Computed values

Calculations on Ta3GeSi5 (No. 5) with r2SCAN yield a density of states within about 0.2 eV of the Fermi energy of 0.311 states/eV per atom. Calculations on a (010) film of BaSr2FeO5 (about 12 Å thick (on the ordered crystal's own axes)) with HSE06 (remark: doubtful) yield a density of states within about 0.2 eV of the Fermi energy of 0.033 states/eV per atom and a DOS spin polarization near E_F of 100 %. With HSE06, we obtain for a slab cut parallel to the (001) plane of LaPtGa2 (roughly 9 angstroms thick, using the ordered phase's crystallographic axes, outermost gallium atoms replaced by indium) a density of states within about 0.2 eV of the Fermi energy of 0.597 states/eV per atom. Calculations on Au4ZnGe (0 1 0) (No. 70) (d_slab = 4.5 Å) with HSEsol yield a density of states within about 0.2 eV of the Fermi energy of 0.321 states/eV per atom. Calculations on Mg4Pt2Ag (10-11) (No. 166) (d_slab = 11.5 Å) with PBEsol (remark: doubtful) yield a density of states within about 0.2 eV of the Fermi energy of 0.363 states/eV per atom. Calculations on Np2Rh2In (1 0 0) (No. 127) (d_slab = 3.7 Å) with HISS yield a density of states within about 0.2 eV of the Fermi energy of 0.375 states/eV per atom and a DOS spin polarization near E_F of -2.77 %. Calculations on Ta3V2Mo3 (Immm) with r2SCAN yield a density of states within about 0.2 eV of the Fermi energy of 0.815 states/eV per atom. With PBEsol, we obtain for a slab cut parallel to the (10-10) plane of Sc3RhAl3Sn2 (roughly 12 angstroms thick, using the ordered phase's crystallographic axes, outermost scandium atoms replaced by erbium) a density of states within about 0.2 eV of the Fermi energy of 1.271 states/eV per atom, a DOS spin polarization near E_F of -57.15 % and a maximum atom-resolved spin moment of 2.462 μ_B.